DFT results

monoclinic NbTe₂I₂ (space group C2/m) was studied in optB86b-vdW, where its magnetic moment per atom equals 0.00 μB per atom.